Calculated properties

ruthenium monosilicide in Pm-3m, cubic, substitutional Al impurity at the Ru site (AlRu), rich limits set by the pure elements or spontaneous vacancies, ignoring other compounds; r2SCAN meta-GGA (remark: not checked against measurements; may not be converged with the cell's size); Al impurity formation energy in the Ru-rich limit, referenced to bulk Al: 2.10 eV; Al impurity formation energy in the Si-rich limit, referenced to bulk Al: 1.83 eV
amorphous In-Ga-O with In:Ga = 1:1, hydroxyl's O at an O vacancy holding two H (charge +2); HSE06 ΔSCF on r²SCAN geometries (remark: a learned potential made the glass; some sites aren't minima in HSE06); 1σ spread of the O 1s core-level binding-energy shift over 8 sites: 0.21 eV
initially bare Rh(100), after adsorbing 3.5 H per nm², removal of one surface atom as Rh(g), 1.15 nm² cell; RPBE//r²SCAN+rVV10 (remark: not checked against measurements; an upper bound); energy required for removal at the least strongly held site found, any ligands being taken from the surface: 5.52 eV
tantalum metal in Im-3m, cubic, interstitial hydrogen atom at the 1/2⟨111⟩ screw dislocation, Burgers vector 1/2⟨111⟩, line along ⟨111⟩, one defect per 8.5 Å of line; RPBE on PBEsol geometries (remark: the same calculation in r2SCAN missed its lab check; only the best place tried, as it's hardly bound or is repelled); defect–dislocation interaction energy, with attraction counted as positive: -0.02 eV
substitutional Zn at the Al site of the Σ5 (310)[001] symmetric tilt grain boundary in CsCl-type RhAl, one solute atom per 0.84 nm²; r2SCAN meta-GGA (remark: not checked against measurements); solute binding energy at the most stable site relative to a substitutional site in bulk RhAl, negative if bound: -0.12 eV
polar orthorhombic (Pca21) HfO2 with Ti on 12.5% of the cation sites, (001) film at -2% biaxial strain, one quasi-random Hf28Ti4O64 cell, uniform polarization reversal with oxygen crossing the cation planes, through Pbcm; HSE06 on r²SCAN+rVV10 geometries; computed band gap (at the transition state): 4.7 eV
amorphous Ga-Zn oxide (Ga:Zn = 1:5), Zn atom (bonded to 4 O; 2.55 Å from the defect) at an O vacancy (charge +2; the missing O was bonded to 4 Zn; nearest metals Zn at 2.1 Å, Zn at 2.4 Å, Zn at 2.6 Å, Zn at 3.0 Å and Ga at 3.2 Å); HSE06 on r²SCAN geometries (remark: such values missed their lab check; a learned potential made the glass; includes a lasting rearrangement of the glass; the sign means little, as η is near 1); C_Q(⁶⁷Zn): 38.4 MHz
gallium-doped ZrO2 in the polar Pca2_1 phase, Ga on 6.25% of cation sites with compensating V_O on 1.56% of O sites, (001) film at +2% biaxial strain, one quasi-random Zr30Ga2O63 cell, uniform polarization reversal with oxygen crossing the cation planes, through Pbcm; r²SCAN+rVV10; transition-state volume per cation: 33.65 Å³; computed band gap (at the transition state): 3.5 eV
Cl diffusion along the coherent interface of Ir(111) with Ru(0001), matched at 1:1 surface cells, rotated by 0°, Ru strained by 0.5% and 0.5%; RPBE (remark: the same calculation in r2SCAN missed its lab check; an idealized interface; the defect probably lies lower away from the interface); segregation energy referenced to the solute's lowest-energy site in bulk Ir (negative values favor segregation): -0.55 eV
bilayer of WSiGeN4 (N-Ge-N-W-N-Si-N from the bottom) on MoSi2N4 in AbBcBbA CbBaBbC stacking, sites lettered from the bottom, anions in capitals, strained to a common lattice; HSE06-D3(BJ) on r²SCAN+rVV10 geometries (remark: not checked against measurements; sensitive to the layer spacing, which this method didn't relax); stacking energy relative to AbBcBbA BaAcAaB: 54.82 meV per unit cell
adsorbed SiH3Cl on a CoSi(100) surface terminated by cobalt and silicon and already carrying 2.6 acetylacetonate ligands per square nanometer, 1.56 nm² cell, acac: acetylacetonate; r²SCAN+rVV10//rev-vdW-DF2 (remark: the same calculation in rev-vdW-DF2 missed its lab check on clean surfaces; it may split as it lands; the slab's lower magnetic state isn't used; the clean surface's cell may differ in width); change in adsorption energy relative to the clean surface (positive = weaker binding): 1.08 eV
reaction Hf(CH3O)(MeCp)2(CH3)(NH)* → Hf(CH3O)(MeCp)2(NH)* + CH3* on Hf/N-terminated HfN(100); harmonic transition-state theory on optB88-vdW//rev-vdW-DF2 (remark: the same calculation in rev-vdW-DF2 missed its lab check on barriers); log10 of the forward rate constant in s⁻¹ at 200 °C: 8.6; log10 of the forward rate constant in s⁻¹ at 300 °C: 9.3; log10 of the forward rate constant in s⁻¹ at 400 °C: 9.9; log10 of the reverse rate constant in s⁻¹ at 300 °C, per site at unit coverages: -0.8
intermediate in the aqueous cleavage of the Si-O bond of Si(NH2)(OH)2-OSiH3 (a cluster model of silicon oxynitride) by HF with H3PO4, 3 further explicit waters, etchant at 1 mol/L, its parts already together, associative path; at this point: adduct; ωB97M-V/SMD//B3LYP-D4; Wiberg bond order (WBO) of the silicon–oxygen bond to the leaving group: 0.68; IAO partial charge of the central Si: 1.89 e; q_IAO(leaving O): -1.03 e; bond order (Wiberg) of the new Si–F linkage: 0.44
Si0.5Ge0.5(100)-(2×1), with one H on each dimer atom, then modified (H replaced by Cl: 4.9 per nm²), recoil ejection of GeCl from the surface, kick along the outward normal to the group GeCl as a whole, which has 2 Ge-Ge and 1 Ge-Si bonds to the surface and whose Ge lies 2.06 Å below the highest atom, 1.22 nm² cell at 0 K, one trajectory after a recoil of 7.038 eV; r²SCAN molecular dynamics; mag. moment on the GeCl (atomic spheres, 16.19 fs): 0.00 μB; mag. moment on the GeCl (atomic spheres, 31.59 fs): 0.00 μB; mag. moment on the GeCl (atomic spheres, 51.39 fs): 0.22 μB; mag. moment on the GeCl (atomic spheres, 75.59 fs): 0.10 μB; mag. moment on the GeCl (atomic spheres, 101.99 fs): 0.00 μB; mag. moment on the GeCl (atomic spheres, 134.99 fs): 0.00 μB
diniobium nitride in P-31m, trigonal, substitutional Ir impurity at the Nb site (IrNb), rich limits set by the pure elements or spontaneous vacancies, ignoring other compounds; r2SCAN meta-GGA (remark: not checked against measurements); Ir impurity formation energy in the Nb-rich limit, referenced to bulk Ir: 2.70 eV; Ir impurity formation energy in the N-rich limit, referenced to bulk Ir: 1.13 eV
the gas-phase dissociation Cr(CO)4(PMe3)⁻ → Cr(CO)3(PMe3)⁻ + CO; ωB97M-V//ωB97X-D3(BJ) (remark: not checked against measurements; a ground state's spin is unsure); ΔE of dissociation at 0 K: 2.15 eV
SiO2 on the basal planes of 4H-SiC, Si vacancy (charge -3; spin moment 1 μB; 6.4 Å into the 4H-SiC from the interface at the C face (000-1) of 4H-SiC; nearest its centre are C at 2.1 Å, C at 2.1 Å and C at 2.1 Å) in a stack; PBEsol on HSE06 geometries (remark: atoms' shifts narrowly missed their lab check; one small model of the interface); defect-induced C 1s core-level binding energy shift (initial-state approximation, mean of 3 atoms at 2.1 Å from the defect centre, lower-valued of 2 groups there): -2.43 eV; initial-state contribution to the defect-induced C 1s binding-energy shift ΔEB of an individual atom 2.1 Å from the defect center (algebraically higher of 2 distinct shifts at that distance): -1.32 eV; initial-state Si 2p binding-energy shift caused by the defect (mean over 2 atoms 3.0 Å from the defect's centre, the 4th highest in value of 4 sorts there): -1.50 eV; defect-caused initial-state shift of the Si 2p binding energy averaged over the 6 atoms 3.0 Å from the defect's center that form the 3rd highest-valued of 4 sorts there: -1.42 eV; defect-induced Si 2p BE shift without final-state effects (one atom 3.0 Å from the defect center, 2nd highest signed value of the 4 site types there): -1.38 eV; defect-induced initial-state Si 2p binding-energy shift for one atom 3.0 Å from the defect center (highest value among 4 site types at that distance): -1.29 eV
hydroxylated α-Al2O3(0001), with 15.3 bridging OH per nm², Cl atom (bonded to 2 Al; accepting an H bond from O) of intact adsorbed Al2Cl6, coverage 0.73 per nm²; r²SCAN ΔSCF on r²SCAN+rVV10 geometries (remark: not checked against measurements; partly dissociated, with a bond stretched by over 18%); ΔBE(Cl 2p3/2) vs. gas-phase Al2Cl6 (reference Cl bonded to 2 Al): -4.34 eV; initial-state contribution to the Cl 2p3/2 core-level shift relative to Cl bonded to 2 Al in gas-phase Al2Cl6: -3.39 eV; Cl 2p3/2 final-state shift (screening part only) vs. Cl bonded to 2 Al in Al2Cl6(g): -0.95 eV
thermal ALD of MoSi2 on Mo/Si-terminated tetragonal MoSi2(110) from Mo((CH3)3CN)2(N(CH3)2)2, then Si2H6, doses: 10 Pa for 2 s then 100 Pa for 10 s, with 5 s purges; a mean-field microkinetic model on r²SCAN+rVV10//rev-vdW-DF2 (worse than guessing on published processes) (remark: this model missed its lab check; growth from the precursor alone may be false; the model has no sink for the precursor's carbon, so any that stays limits growth; saturation is unsure, as dense layers rebuild the surface; no growth of MoSi2, with solid Si3N4 favoured; that may be false, as this functional puts deposition too far uphill); net per-cycle Mo growth at 100 °C: 0.00 atoms/nm²; net per-cycle Si growth at 100 °C: 0.00 atoms/nm²; net per-cycle Mo growth at 200 °C: 0.00 atoms/nm²; net per-cycle Si growth at 200 °C: 0.00 atoms/nm²; net per-cycle Mo growth at 300 °C: 0.00 atoms/nm²; net per-cycle Si growth at 300 °C: 0.00 atoms/nm²
SiH2CH3(ads) on Si-terminated t-WSi2(112) (Cl precoverage = 8.0 nm⁻²), 1.24 nm² cell; RPBE//rev-vdW-DF2 (remark: the same calculation in rev-vdW-DF2 missed its lab check on clean surfaces; the surface itself rearranges; the layer rearranges into a higher form than its reference, and a lower one may exist; an adsorbed state may be short-lived; the layer has a lower arrangement that the search missed; may include a further rebuilding of the surface); change in adsorption energy relative to the clean surface (positive = weaker binding): 1.35 eV
bare Ir(111) surface, band of the skeletal bend at C bonded to three C and Ru (the higher in wavenumber of 2 such; 2 modes per cell) at the reacting site after the step Ru(EtCp)2 → C14H17Ru* + H* (Ru(EtCp)2 dissociates at a C-H bond of an ethyl's CH3), 1.0 nm² cell; r²SCAN+rVV10 (remark: such values missed their lab check in r2SCAN+rVV10; the product may have lower forms); ν̃_harm of the band's lowest-wavenumber component: 655 cm^-1; harmonic wavenumber of the highest mode in the band: 689 cm^-1
wurtzite gallium(III) nitride in P63mc, hexagonal, substitutional Nb impurity at the Ga site (NbGa), charge +1, 1 unpaired electron, no free-carrier scattering, 1e20 defects/cm³, averaged over directions; PBEsol (partly with r²SCAN force constants) + T-matrix and Boltzmann transport (remark: the same calculation in r2SCAN missed its lab check on dopants that give free carriers; the defect's scattering is probably a little low; leaves out scattering by the defect's spin or reorientation; from a small supercell, whose images affect the defect strongly; sensitive to a small gap between the defect's levels); relative lowering of the 300 K lattice thermal conductivity: 54 %; additional thermal resistivity at 300 K: 5.2 m K/kW
cubic rocksalt (B1) AlN with lithium and tantalum substituting 8.33% and 8.33% of the cations, respectively, stress-free, one quasi-random Al40Li4Ta4N48 cell; r²SCAN+rVV10; ECN(Al): 5.8; mean bond distance of Al to its bonded neighbours: 2.025 Å; ECN(Ta): 5.7; mean bond distance of Ta to its bonded neighbours: 2.050 Å; ECN(Li): 5.8; mean bond distance of Li to its bonded neighbours: 2.127 Å
In0.5Ga0.5As(110) surface without adsorbates, recoil ejection of As from the surface, kick along the outward normal to the As atom, which has 2 As-Ga and 1 As-In bonds to the surface and lies 0.18 Å below the highest atom, 1.46 nm² cell at 0 K, one trajectory after a recoil of 7.593 eV; r²SCAN molecular dynamics; vertical rise Δz of As at 13.38 fs: 0.58 Å; vertical rise Δz of As at 24.6 fs: 1.02 Å; vertical rise Δz of As at 40.1 fs: 1.55 Å; vertical rise Δz of As at 58.76 fs: 2.07 Å; vertical rise Δz of As at 80.89 fs: 2.57 Å; vertical rise Δz of As at 106.05 fs: 3.03 Å